Task: estimate the r2SCAN result for GdCu2Zn3 [P6/mmm].
Answer: gadolinium 5d density of states at the Fermi energy per eV per gadolinium atom 1.12, gadolinium 4f density of states at the Fermi energy per eV per gadolinium atom 0.045, copper 3d density of states at the Fermi energy per eV per copper atom 0.098 and zinc 3d density of states at the Fermi energy per eV per zinc atom 0.010

Q: What does r2SCAN give for Al1 Nb12 Sn3 [Pmmm]?
A: The zz component of the Al electric-field-gradient tensor in its principal axis system is -0.43 ×10²¹ V/m², the asymmetry parameter η of the Al EFG tensor is 0.03, the unsigned quadrupole coupling constant (QCC) of Al is 1.53 MHz and the highest pure quadrupole resonance frequency of aluminum is 0.460 MHz.

Task: estimate the r²SCAN+rVV10 result for Cs2LiCmCl6 [Fm-3m].
Answer: Cm-site μ_spin magnitude (incl. SO coupling) 6.48 μ_B and total spin moment (SOC included) 6.83 μB per formula unit

Q: What does r2SCAN give for MgPtIrO6 [P-31c]?
A: The nearest-neighbour Ir–O distance is 1.94 angstrom, the nearest-neighbour Pt–O distance is 2.00 angstrom and the nearest-neighbour Mg–O distance is 2.13 angstrom.

Q: What does r2SCAN give for YAu2GaAl [P4/nmm]?
A: The 11 component of the elastic stiffness tensor in Voigt notation is 157 GPa, the 12 component of the elastic stiffness tensor in Voigt notation is 73.5 GPa, the 13 component of the elastic stiffness tensor in Voigt notation is 101 GPa, the 33 component of the elastic stiffness tensor in Voigt notation is 154 GPa, the 44 component of the elastic stiffness tensor in Voigt notation is 39.9 GPa and the 66 component of the elastic stiffness tensor in Voigt notation is 32.5 GPa.

Task: estimate the r2SCAN result for Ni1 Si3 [P2_1/m].
Answer: density of states at the Fermi energy 0.28 per eV per atom

Task: estimate the r²SCAN+rVV10 result for Br6 P1 Y4 [Pbam].
Answer: formation energy per atom -1.98 eV per atom

Q: What does r2SCAN give for Ga1 Pd3 Sr2 Zn4 [P-4m2]?
A: The 4p orbital population per Ga atom (occupied states) is 3.0 and the occupied Ga 4p band centre relative to E_F is -2.49 eV.

Task: estimate the r2SCAN result for Hf2Rh9Sn [P4/mmm].
Answer: atomic volume 15.1 Å^3/atom

Q: What does r²SCAN+rVV10 give for potassium tetrathiomolybdate (K2MoS4) [Pnma]?
A: The B/G is 1.93, the longitudinal sound velocity is 3.62 km/s, the v_t is 2.00 km/s, the average sound velocity is 2.23 km/s, the T_D is 220 K and the minimal lattice thermal conductivity (k_min) is 0.47 W/(m·K).

Q: What does r²SCAN+U give for Ca2 Mo1 O6 Y1 [C2/m]?
A: The zz component of the Mo electric-field-gradient tensor in its principal axis system is 8.48 ×10²¹ V/m², the asymmetry parameter η of the Mo EFG tensor is 0.15, the unsigned quadrupole coupling constant (QCC) of Mo is 4.51 MHz and the highest pure quadrupole resonance frequency of molybdenum is 1.35 MHz.

Task: estimate the r2SCAN result for In3 Mg3 Ni2 Rh1 [P-62m].
Answer: nickel 3d density of states at the Fermi energy per eV per nickel atom 0.63, rhodium 4d density of states at the Fermi energy per eV per rhodium atom 0.40, indium 5s density of states at the Fermi energy per eV per indium atom 0.092 and indium 5p density of states at the Fermi energy per eV per indium atom 0.45

Task: estimate the r2SCAN result for Nb2 Ru5 Ta1 [Pbam].
Answer: absorption cross section per particle volume (C_abs/V) for a small sphere immersed in water, 400 to 700 nm 6.1 μm²/μm³ and absorption cross section per particle volume (C_abs/V) for a small sphere immersed in water, 700 to 1350 nm 3.2 μm²/μm³

Task: estimate the r²SCAN+rVV10 result for O17 Pb15 Ti1 [Pmm2].
Answer: rate of change of the band gap with pressure -129 meV/GPa, calculated band gap volume deformation potential 3.76 eV and bulk modulus (K) 29.1 GPa

Q: What does r²SCAN+U shifted to the HSE06 gap give for Co1 F6 Hg1 Zn1 [P-31c]?
A: The refractive index at 589 nm (E ⊥ c) is 1.66 and the refractive index n_c at 589 nm is 1.64.

Task: estimate the r2SCAN result for Ba2 Ge1 Pt2 [C2/c].
Answer: atomic volume 25.8 Å^3/atom

Task: estimate the r2SCAN result for Co4 Ga3 Ti2 [P-3m1].
Answer: slope of ln(magnetic moment) vs. ln(volume) 1.37 and bulk modulus (K) 158 GPa

Q: What does r2SCAN give for Au2 La1 Rh1 [P4/mmm]?
A: The formation energy per atom is -0.59 eV per atom.

Q: What does r2SCAN give for Al1 Nb1 Ni2 [Fm-3m]?
A: The ħω_p is 3.89 eV, the root-mean-square Fermi velocity is 3.74 ×10⁵ m/s and the product of electrical resistivity ρ and carrier mean free path λ is 12.5 ×10⁻¹⁶ Ω m².

Task: estimate the r2SCAN result for HoNiSb2 [P4/nmm].
Answer: formation energy per atom -0.74 eV per atom

Q: What does r²SCAN+rVV10 give for As1 Eu2 Na3 Sb2 Sr1 [Amm2]?
A: The modulus of the Eu atomic spin moment with SO coupling is 6.87 μ_B and the total spin moment (SOC included) is 13.95 μB per formula unit.

Q: What does r2SCAN give for Mg1 Pd1 Pt1 Ti1 [F-43m]?
A: The calculated bandgap energy is 0.00 eV.

Q: What does r2SCAN give for Al1 Ir4 Si3 Sr2 [P-4m2]?
A: The interband ε_2 at 0.5 eV is 54, the interband ε_2 at 0.75 eV is 46, the interband ε_2 at 1 eV is 31, the interband ε_2 at 1.25 eV is 27, the interband ε_2 at 1.5 eV is 20 and the interband ε_2 at 2 eV is 15.

Q: What does r2SCAN give for Ru2 Th1 [Fd-3m]?
A: The shear modulus is 11.8 GPa, the Young modulus is 34.7 GPa, the Poisson's coefficient ν is 0.47, the density is 12.9 g/cm³, the bulk modulus (K) is 178 GPa and the universal elastic anisotropy index is 1.1.